Simulation summary

| Formula | Space group | System | Theory | Remark | Result |
|---|---|---|---|---|---|
| otherwise bare AlAs(110) | - | reaction Ga(CH3)2* → GaCH3* + CH3* (decomposition of an adsorbed fragment; the group's CH3 moves to a surface Al atom that is three or more bonds from its site, and its Ga atom bonds to a surface As atom that is two bonds from its site) at two bonded surface atoms (Al-CH3 and As-Ga(CH3)2), 1.36 nm² surface cell | RPBE//r2SCAN+rVV10 | not checked against measurements | Δ_rE 0.47 eV; ΔE_r to the product at the lowest-energy site found -0.03 eV |
| NH3(ads) on Ir(211) with an initial EtCp coverage of 1.6 per nm² | - | surface cell area 1.82 nm² | optB88-vdW//rev-vdW-DF2 | the same calculation in rev-vdW-DF2 missed its lab check on clean surfaces; the clean surface's cell may differ in width | E_ads − E_ads(clean surface), positive if weaker 0.32 eV |
| antipolar o-HfO2 (Pbca) with 3.12% of cation sites occupied by Mg and 3.12% by Mo | - | cell and ions relaxed to zero stress, single Hf30MgMoO64 SQS cell | r2SCAN+rVV10 | not checked against measurements | energy above the polar orthorhombic phase (Pca2_1) -19.3 meV per formula unit |
| rutile GeO2 | - | vacancy-nitrogen pair (V_O–N_O), charge 0, spin 1/2, about C2v symmetry, nucleus: Ge with 1 N at 1.80 Å and 4 O at 1.82 to 1.93 Å, 3.65 Å from the atom with the most spin, mean of 2 alike | DD-PBE0 on HSE06 geometries | this charge is never the stable one | ⁷³Ge quadrupolar coupling constant 65.0 MHz; net spin within the atom's Voronoi cell 0.143 electrons |
| amorphous In-Ga-Zn oxide (In:Ga:Zn = 1:4:1) | - | O atom (bonded to 1 In, 1 Ga and 1 Zn; 3.75 Å from the defect) at an O vacancy (charge 0; the missing O was bonded to 1 In, 1 Ga and 2 Zn; nearest metals Zn at 1.7 Å, In at 1.7 Å, Zn at 1.8 Å, Ga at 2.4 Å and Ga at 3.6 Å) | LAK on r2SCAN geometries | such values missed their lab check; a learned potential made the glass | C_Q (e²qQ/h) of ¹⁷O 5.14 MHz |
| amorphous Ga-Zn oxide (Ga:Zn = 1:5) | - | O atom (bonded to 4 Zn; 2.88 Å from the defect) at an O vacancy with one H 2.4 Å away (charge -1; as H on metal; the missing O was bonded to 4 Zn; the metals nearest to the vacant site are Zn at 1.6 Å, Zn at 1.6 Å, Zn at 1.8 Å, Zn at 2.3 Å and Zn at 3.2 Å) | HSE06 on r2SCAN geometries | such values missed their lab check; a learned potential made the glass; the structure isn't a minimum in HSE06; it may ionize in a larger cell; metals trap two of the electrons, and in HSE06 such forms are almost never as stable as charge +1 | C_Q (e²qQ/h) of ¹⁷O -2.11 MHz |
| SiGe (F-43m) with Cd on 1.56% of the Ge sites (3.7×10²⁰ cm⁻³) | - | ordered alloy, periodic array of neutral dopants, at the undoped r2SCAN lattice, no spin-orbit coupling | TASK on r2SCAN geometries | not checked against measurements; its carriers are neither clearly free nor bound; the valence band edge is ill-defined | calculated average energy above E_v of the dopant-induced gap band in the minority-spin channel 0.14 eV; calculated minimum energy E_min of the impurity-derived minority-spin gap states (vs. VBM) 0.05 eV; calculated highest energy of the dopant-induced gap band in the minority spin channel with respect to the VBM 0.31 eV; occupied fraction of the minority-spin impurity band in the gap 21 %; proportion of the impurity-induced minority-spin gap states residing on cadmium 13 %; proportion of the impurity-induced minority-spin gap states on the cadmium atom's nearest neighbours 21 % |
| ZnSe | - | zinc-site carbon | hybrid DFT (HSE06) | a charge may not be stable; a further charge may be stable | lower end of the stable charge-state range -2 e |
| GaN | - | gallium-site silver, charge +1, spin 3/2, about C3v symmetry, nucleus: Ag with 4 N at 2.14 Å, part of the defect and with the most spin | r2SCAN on HSE06 geometries | transition-metal guests' couplings missed their lab check; the orbital term is left out, and may be large | (A_∥ − A_iso)/2 for ¹⁰⁷Ag -0.33 MHz |
| bare rutile TiO2(110) | - | ordered monolayer of the thiol C12H23F3S (R-SH → RS* + H*, R = 12,12,12-trifluorododecyl, H* on a surface anion), 3.92 molecules per nm², 3 per cell | rev-vdW-DF2 | not checked against measurements; sensitive to the slab's thickness; not every molecule is bonded to the surface; protons moved, so the layer isn't quite the equation's product | per-molecule reaction energy ΔE_r (from the uncoated surface and gaseous reactant, ΔE_r < 0 favorable) -1.63 eV; area-normalised energy of reaction between the uncoated substrate and the vapour (negative when exothermic) -6.4 eV/nm² |
| (-111) face of monoclinic-phase ZrO2 hydroxylated to 2.3 terminal and 2.3 bridging OH nm⁻² with 2.3 coadsorbed H2O nm⁻² | - | C atom (in C2H6Ga; bonded to 3 H and Ga; one of 2 alike) of the adsorbed product of the step O-H* + GaMe3 → O-GaMe2* + CH4, θ = 0.75 nm⁻² | PBEsol ΔSCF on r2SCAN+rVV10 geometries | not checked against measurements; the product may have lower forms | C 1s binding energy shift with respect to C bound to 3 H and one Ga in gaseous trimethylgallium -1.37 eV |
| GaAl3P4 | P-43m | Sc on Al's site, an ordered alloy | DD-RSH-CAM | - | minimum Sc–P interatomic distance in charge state 0 2.52 angstrom; off-center distance of the Sc dopant, charge state 0 0.01 angstrom |
| gaseous Zr(OMe)3(OSiMe3) | - | name: trimethoxo(trimethylsiloxo)zirconium | binary-encounter-Bethe (BEB) theory on G0W0 levels//ωB97X-D3(BJ) | not checked against measurements | Maxwell-averaged electron ionisation rate coefficient ⟨σv⟩ at T_e = 2 eV 7.1e-16 m³/s; Maxwell-averaged electron ionisation rate coefficient ⟨σv⟩ at T_e = 3 eV 6.2e-15 m³/s; Maxwell-averaged electron ionisation rate coefficient ⟨σv⟩ at T_e = 5 eV 4.2e-14 m³/s; Maxwell-averaged electron ionisation rate coefficient ⟨σv⟩ at T_e = 10 eV 2.3e-13 m³/s |
| indium gallium oxide (amorphous, 1 In per 2 Ga) | - | O atom (neighbours Ga at 1.91 Å (which has 4 O), Ga at 1.91 Å (5 O), In at 2.12 Å (6 O), In at 2.58 Å (6 O)), defect-free quenched configuration #4, spectral broadening 1 eV, measured ZnO peak used as the energy calibration standard | LAK with a full core hole on r2SCAN geometries | such values missed their lab check; a learned potential made the glass | rising-edge energy at 0.25 Mb in the O K-edge absorption spectrum 532.54 eV; absorption-weighted mean photon energy ⟨E⟩ at the O K edge from 528 to 548 eV 538.58 eV; 1st peak energy in O K-XANES (of 3 peaks) 534.5 eV; O K-edge XAS peak position (peak 2 of 3) 537.2 eV; oxygen K-edge NEXAFS peak position (3rd peak out of 3) 539.5 eV |
| the gas-phase protolysis MoO2(acac)2 + CH3CH(CH3)OH → MoO2(CH3CH(CH3)O)(acac) + Hacac | - | Hacac: acetylacetone (enol), acac: acetylacetonate | transition-state theory with Eckart tunneling on r2SCAN-D4//ωB97X-D3(BJ) | the same calculation in ωB97M-V missed its lab check on rates; overstated, as the saddle lies below the reactants | common logarithm of the high-pressure limiting rate coefficient in cm³ molecule⁻¹ s⁻¹ at 100 °C -12.6; common logarithm of the high-pressure limiting rate coefficient in cm³ molecule⁻¹ s⁻¹ at 200 °C -13.4; common logarithm of the high-pressure limiting rate coefficient in cm³ molecule⁻¹ s⁻¹ at 300 °C -13.8; common logarithm of the high-pressure limiting rate coefficient in cm³ molecule⁻¹ s⁻¹ at 400 °C -14.1 |
| an As dangling bond (backed by two Ga and one In) with added Cl near the interface of Al2O3 on In0.5Ga0.5As(110) | - | 1.0 Å into the In0.5Ga0.5As from interface 2, the lower (110) face of In0.5Ga0.5As against Al2O3 | HISS | one site in one model; the site was built around H, so may be tight; a lower structure may be missing; the passivant also bonds to other atoms; a nearby site is lower; a lower state of another sort isn't counted; not checked against measurements | defect passivation energy with a reservoir of Cl2 molecules and a mid-gap Fermi level in In0.5Ga0.5As (negative for an exothermic reaction) 0.22 eV; reaction energy for defect + HCl → passivated defect + 1/2 H2 (negative if exothermic), Fermi level at midgap of In0.5Ga0.5As 1.24 eV |
| TiN(100) (clean surface) | - | surface Ti atom (bonded to 5 N and H, and to C of the adsorbate; 0.1 Å below the adsorbate-free surface's top heavy atom) beside the adsorbed product of the step AlMe2* → AlMe* + Me* (earlier: AlMe3 monomer dissociates at its bond to Me), θ = 0.86 nm⁻² | RPBE ΔSCF on r2SCAN+rVV10 geometries | its lab check passed, but had no case like this; the program warned about the relaxation's electronic state; its calibration, in a metal, may not carry over; the product may have lower forms | E_B(Ti 2p3/2) (E_F = 0, calibrated to one experimental line) 454.92 eV |
| a free-standing (100) film of 6 cation layers cut from antipolar orthorhombic (Pbca) Hf0.5Zr0.5O2 | - | indexed on a 10.0 × 5.2 × 5.1 Å cell, Hf and Zr in alternate planes, with 2 NH3 taken up on each face per 27 Å² cell | one-shot HSE06 on r2SCAN+rVV10 orbitals and geometries | this method missed its lab check; sensitive to the arrangement of H; the k-mesh can miss a band edge | ionization energy from the bulk VBM averaged over both surfaces 5.39 eV |
| α-NbO2 | I41/a | interstitial Cr | DD-RSH-CAM | this charge state isn't settled | minimum Cr–O interatomic distance in charge state +6 1.92 angstrom; minimum Cr–O interatomic distance in charge state +5 1.92 angstrom; minimum Cr–O interatomic distance in charge state +4 1.93 angstrom; minimum Cr–O interatomic distance in charge state +1 1.92 angstrom; minimum Cr–O interatomic distance in charge state 0 1.92 angstrom |
| C_Si near the nitrided SiO2/4H-SiC(11-20) interface | - | distance to interface 1: 3.7 Å, within 4H-SiC, site coordination: 4 C | hybrid DFT (HSE06) | one site in one model; this method missed its lab check | A_iso(C-13) at the site of maximum spin density, q = -1 127.5 MHz |
| Si₂Ge≡Ge• centre near the SiO2/relaxed Si0.25Ge0.75(001) interface | - | 0.9 Å into the Si0.25Ge0.75 from interface 1, total charge 0, reaction: Ge-H → H in one of that atom's back bonds | DFT (r2SCAN) | one path at one site in one model; the same calculation in HSE06 missed its lab check | barrier for the forward reaction 1.56 eV |
| β-Si3N4 | P63/m | C on N's site next to a vacancy of N, on the N site with 3 Si neighbours at a mean 1.73 Å and the N site with 3 Si neighbours at a mean 1.74 Å, net spin 1 μB at charge +1 and 0 μB at charge 0, in a metastable form at charge +1 | DFT (r2SCAN) | one charge is never the lowest (negative U) | ΔQ (+1/0) 3.56 amu^½ Å; maximum displacement of any atom between the q = +1 and q = 0 geometries 0.56 angstrom |
| a Si vacancy with added 2 H near the interface of SiO2 on Si(001) (model 2) | - | 2.7 Å into the Si from interface 1 | HISS | one site in one model; includes a wider rearrangement of the stack; not checked against measurements | reaction energy ΔE for passivation with a reservoir of H2 molecules (Fermi level in the middle of the silicon band gap, negative when exothermic) -1.80 eV |
| hexagonal La2O3 | No. 164 | yttrium-germanium pair (Y_La–Ge_La), charge -3, atom: Y with 7 O at 2.16 to 3.07 Å, part of the defect | DFT (r2SCAN) | - | ground-state q_Bader(Y) 2.17 e |
| the reaction SiHCl3* → SiHCl2* + Cl* on Ru/Si-terminated CsCl-type RuSi(110) precovered with 3.1 PF3 per nm² | - | 0.97 nm² cell | optB88-vdW//rev-vdW-DF2 | not checked against measurements | ΔE_rxn (species adsorbed separately) -0.55 eV |
| Ge(111) surface with each topmost Ge atom bonded to one H atom | - | etch step (*Ge)GeHCl2 + HF(g) + H2O(g) → *GeH + GeHCl2F(g) + H2O(g) (HF breaking the last Ge-Ge back bond, with H2O as the proton's relay), 1.25 nm² surface cell | HSE06-D3(BJ)//r2SCAN+rVV10 with a ωB97M-V cluster correction | not checked against measurements | pre-reaction coadsorption energy of the two molecules (negative values indicate binding) -0.74 eV; energy of the separated products relative to the separated reactants 0.33 eV; reaction energy ΔE_r (free reactants to adsorbed products, desorption excluded) -0.22 eV; energy to remove the two co-adsorbed product molecules to the gas phase 0.55 eV |
| gas-phase formation of WO(CH3O)3F and HF from WO(CH3O)2F2 and CH3OH by protonolysis | - | - | PW6B95-D3(BJ)//ωB97X-D3(BJ) | the same calculation in ωB97M-V missed its lab check on transition metals' reaction enthalpies | enthalpy of reaction at 298 K 17.8 kJ mol⁻¹ |
| reaction Ni(Me-amd)2* → Ni(CH3NC(CH3)NCH2)(Me-amd)* + H* on Al/Ni-terminated NiAl(110) precovered with 2.4 Me-amd per nm² | - | 1.64 nm² cell, Me-amd: N,N'-dimethylacetamidinate | harmonic transition-state theory on RPBE//rev-vdW-DF2 | an adsorbed state may be short-lived; may be too fast, as any rise to the separated fragments isn't counted; the reactant is unbound in this method, so this means little | log10 of the forward rate coefficient in s⁻¹ at 200 °C -0.9; log10 of the forward rate coefficient in s⁻¹ at 300 °C 1.4; log10 of the forward rate coefficient in s⁻¹ at 400 °C 3.1 |
| adsorbed Sn cluster of size n = 2 on Rh(111) | - | lowest-energy structure found, unreacted with the surface | RPBE | the same calculation in r2SCAN+rVV10 missed its lab check | binding energy per atom relative to isolated adatoms (positive = bound) 0.04 eV; dissociation energy for loss of one atom as an isolated adatom 0.08 eV; E_b/n relative to isolated gas-phase atoms (positive = bound) 4.11 eV |
| H_i defect in amorphous In-Si oxide, cation ratio In:Si = 14:1 | - | average over sites | HISS | a learned potential made the glass; not checked against measurements; some of its traps are shallow in r2SCAN, and may ionise in a larger cell | (+1/-1) level's depth below the conduction band minimum -0.92 eV; position of the +1/-1 charge-state transition below the conduction band bottom, once each charge state has taken any downhill hop -0.90 eV |
| orthorhombic IrSi | No. 62 | zinc diffusion by exchange with a vacancy, Si-substitutional, in a pair with V_Si, axes chosen so that c > a > b | DFT (r2SCAN) | this method missed its lab check | activation energy of diffusion at a fixed vacancy concentration 0.77 eV |
| O vacancy with added H and F near the a-HfO2/a-InGaZnO4 interface | - | in the amorphous HfO2, 0.0 Å away from interface 1 | DFT (r2SCAN) | one site in one model; includes a wider rearrangement of the stack; a lower structure may be missing; not checked against measurements | binding energy (positive if bound) relative to free H and F atoms, charge +2 before and after 8.00 eV; H + F binding energy vs. free atoms, positive when bound, E_F at the a-InGaZnO4 VBM 8.00 eV; E_bind (positive = bound) referenced to single H and F atoms in vacuum, E_F = (E_VBM + E_CBM)/2 of a-InGaZnO4 8.00 eV; binding energy w.r.t. gas-phase H and F atoms, one of each (positive when bound), Fermi level at the conduction band edge of a-InGaZnO4 8.00 eV |